Computed values

We ran HISS on the (110) surface plane of HfS (I4_1md) (8.3 Å film) (remark: doubtful: it includes the strain energy of another functional's geometry) and found that its surface energy is 1.8 J/m2.
We ran PBEsol on the (001) surface plane of Sn2Au9Ca3 (C2/m) (13.4 Å film) and found that its surface energy is 0.9 J/m2.
When the (0001) surface plane of In3Ir2 (P-3m1) (22.0 Å film) is calculated with PBEsol, the surface energy is 1.1 J/m2.
We ran EAM (force field) on the (001) surface plane of AlCo6Fe5 (Immm) (17.9 Å film) and found that its surface energy is 1.8 J/m2.
We ran PBEsol on the (11-20) surface plane of ZrSrPI (R3m) (6.1 Å film) and found that its surface energy is 0.7 J/m2.
We ran PBEsol on the (10-10) surface plane of ZnPtSr (P-62m) (12.5 Å film) and found that its surface energy is 0.9 J/m2.
We ran r2SCAN on the (110) surface plane of CuAuF6 (P2_1/c) (8.6 Å film) and found that its surface energy is 0.5 J/m2.
When the (010) surface plane of RhY2Si2 (C2/m) (8.3 Å film) is calculated with r2SCAN+D3(BJ) (remark: doubtful: it includes the strain energy of another functional's geometry), the surface energy is 2.0 J/m2.
When the (001) surface plane of AuTi2 (I4/mmm) (22.3 Å film) is calculated with r2SCAN, the surface energy is 3.0 J/m2.
When the (100) surface plane of ZnNi4 (I4/m) (8.3 Å film) is calculated with r2SCAN, the surface energy is 2.3 J/m2.
When the (110) surface plane of GaCoTi2 (P4/mmm) (5.9 Å film) is calculated with r2SCAN, the surface energy is 1.8 J/m2.
We ran HSE06 on the (010) surface plane of IrZr2P (P2_1/m) (3.8 Å film) (remark: doubtful: it includes the strain energy of another functional's geometry) and found that its surface energy is 2.0 J/m2.
We ran r2SCAN on the (100) surface of Sc2Zn (I4/mmm) (8.1 Å film) and found that its surface energy is 1.5 J/m2.
When the (10-10) surface plane of Al2CuAu4Mg (R-3m) (3.9 Å film) is calculated with vdW-DF-cx (remark: doubtful: it includes the strain energy of another functional's geometry), the surface energy is 1.5 J/m2.
We ran r2SCAN on the (100) surface plane of Nb3Ti3Zr (P2_1/m) (13.3 Å film) and found that its surface energy is 2.1 J/m2.
When the (101) surface plane of V5S4 (I4/m) (5.9 Å film) is calculated with r2SCAN, the surface energy is 1.6 J/m2.